{"compound": "[TiCl3(OH)(H2O)2]− in water", "system": "octahedral, doublet", "method": "ωB97M-V/SMD//B3LYP-D4 with 12 explicit outer waters", "total IAO charge of the explicit outer hydration shell [e]": -0.07}
{"compound": "water-solvated [Ru(NH3)2(H2O)4]⁴⁺ cation", "system": "octahedral, triplet", "method": "ωB97M-V/SMD//B3LYP-D4 with 12 explicit outer waters", "total IAO charge of the explicit outer hydration shell [e]": 1.18}
{"compound": "uncharged aqueous species [Ce(C2H3O2)3(H2O)4]", "system": "tricapped trigonal prismatic, doublet, ligand bound by 5 carboxyl O; ligand, in any protonation state: acetate", "method": "ωB97M-V/SMD//B3LYP-D4 with 12 explicit outer waters", "total IAO charge of the explicit outer hydration shell [e]": -0.08}
{"compound": "aqueous [Mn(C2H7O7P2)(H2O)4]⁺", "system": "octahedral, sextet, ligand bound by 2 phosphoryl O, protonated at alcohol O and phosphoryl O ×3; ligand, in any protonation state: 1-hydroxyethane-1,1-diphosphonate", "method": "ωB97M-V/SMD//B3LYP-D4 with 12 explicit outer waters", "remark": "a species often fell apart among outer waters", "total IAO charge of the explicit outer hydration shell [e]": 0.38}